Simulation summary

r²SCAN+rVV10 run on bilayer of GaSe-type GaInS2 (S-Ga-In-S from the bottom) in AbbA CbbC stacking, sites lettered from the bottom, anions in capitals finished: interlayer separation measured between the facing planes of atoms = 3.088 Å, interlayer shear phonon frequency with the layers treated as rigid = 15.1 cm⁻¹, rigid-layer LBM frequency = 26.7 cm⁻¹
r²SCAN+rVV10 run on a bilayer of GaSe-type GaInS2 (S-Ga-In-S from the bottom) on GaSe in AbbA BccB stacking, sites lettered from the bottom, anions in capitals, strained to a common lattice (remark: not checked against measurements) finished: interlayer separation measured between the facing planes of atoms = 3.212 Å, potential step (top vacuum minus bottom vacuum) = -407.6 mV, interlayer shear phonon frequency with the layers treated as rigid = 14.4 cm⁻¹, rigid-layer LBM frequency = 25.8 cm⁻¹, transferred electron density Δn (bottom layer → top layer) = 1.10 ×10¹² cm⁻²
rev-vdW-DF2 run on a bilayer of α-In2Se3-type In2S3 (fourfold side up) on α-In2Se3-type In2S3 (fourfold side down) in AbBcA BaCcB stacking, under a vertical pressure of 1 GPa, sites lettered from the bottom, anions in capitals (remark: not checked against measurements; a layer's own planes slip at some shifts, so it may keep its form only by symmetry) finished: interlayer separation measured between the facing planes of atoms = 2.741 Å, potential step (top vacuum minus bottom vacuum) = 15.6 mV, interlayer shear phonon frequency with the layers treated as rigid = 18.8 cm⁻¹, rigid-layer LBM frequency = 31.8 cm⁻¹, change in average atomic-site electrostatic potential from the bottom layer to the top layer = 15.3 mV